Computed values

CH3N(CH2)CH2CHN(C)CH3 adsorbed on Al/Co-terminated CoAl(110) by rev-vdW-DF2 => shortest bond from adsorbate C to surface Co 1.76 Å, shortest bond from adsorbate C to surface Al 2.36 Å, shortest bond from adsorbate N to surface Al 2.08 Å, longest C-N bond length within the adsorbate 1.51 Å, C-C bond length within the adsorbate 1.52 Å
CH$_3$N(C)CH$_3$* on Co(0001) by rev-vdW-DF2 => shortest bond from adsorbate C to surface Co 1.86 Å, longest C-N bond length within the adsorbate 1.46 Å